Simulation summary

[DFT (PBEsol)] orthorhombic CaAg2Ga [Pnma], (100) facet, 7.7-Å-thick slab: E_surf = 0.99 J m-2
[PET-OMat-S (machine-learned potential)] orthorhombic W2MoCo3 [Pmm2], (110) facet, 6.4-Å-thick slab: E_surf = 2.52 J m-2
[optPBE-vdW] tetragonal Ir4Al [I4/m], (001) facet, 9.6-Å-thick slab: E_surf = 2.78 J m-2
[MACE-MPA-0 (machine-learned potential)] trigonal SrLaPt2P2 [P-3m1], (11-20) facet, 4.1-Å-thick slab: E_surf = 1.01 J m-2
[PET-MAD-S 1.6 (machine-learned potential)] tetragonal ZrPd5Ag2 [I4/mmm], (100) facet, 8.1-Å-thick slab: E_surf = 1.66 J m-2
[DFT (PBEsol)] monoclinic CsTlF2 [C2/m], (001) facet, 10.8-Å-thick slab: E_surf = 0.17 J m-2
[DFT (PBEsol)] monoclinic V9Mo [C2/m], (100) facet, 12.2-Å-thick slab: E_surf = 3.17 J m-2
[DFT (PBEsol)] cubic NiCuAl2 [Fm-3m], (110) facet, 10.3-Å-thick slab: E_surf = 1.48 J m-2
[r2SCAN meta-GGA] monoclinic Zr2VN2 [C2/m], (110) facet, 4.1-Å-thick slab: E_surf = 2.51 J m-2
[PBEsol+SOC] rhombohedral Na3SmBr6 [R-3], (11-20) facet, 3.7-Å-thick slab: E_surf = 0.16 J m-2
[BEEF-vdW] tetragonal LaTeSe2O [P4/nmm], (100) facet, 8.2-Å-thick slab (remark: doubtful: it includes the strain energy of another functional's geometry): E_surf = 0.59 J m-2
[r2SCAN meta-GGA] rocksalt ZrN [Fm-3m], (001) facet, 9.1-Å-thick slab: E_surf = 1.64 J m-2